Simulation summary

Sr₂Cu₃Ga₅ (space group No. 115) | r²SCAN | bulk resistivity times mean free path along the axis where the product is largest 56.0 ×10⁻¹⁶ Ω m²
Y4Rh3Ga16 (space group P4/mmm) | r²SCAN | bulk resistivity times mean free path along the axis where the product is largest 71.4 ×10⁻¹⁶ Ω m²